The initial uptake of RuO4 after the inhibitor 1-hexyne (100 Pa; a full layer wherever it stays) on bare Cu(111) versus methylated amorphous SiO₂ (a model of SiOCH), with 2.8 Si-CH₃ and 1.4 OH per nm² (precursor at 10 Pa) was studied in transition-state theory on rev-vdW-DF2//r²SCAN+rVV10 (no better than guessing on published processes) (remark: this method missed its lab check on sticking probabilities; first steps on ideal surfaces, not a film's selectivity; one patch of a glass that a learned potential made; the limits are for a further step that takes 1 s or no time; the slab may have a lower form; this approach missed its lab check on selectivity; uptake on Cu(111) is rough; uptake on SiOCH may be too low), where its lower limit of log_10[R_uptake(Cu(111))/R_uptake(SiOCH)] at 350 °C equals 2.2 and its upper bound of log_10(r_Cu(111)/r_SiOCH), r = uptake rate, at 350 °C equals 4.3.